First-principles data

## tetragonal Mn<sub>4</sub>AuSn<sub>5</sub> (P4/mmm)
DFT (r2SCAN) results
theoretical bandgap: 0.0 eV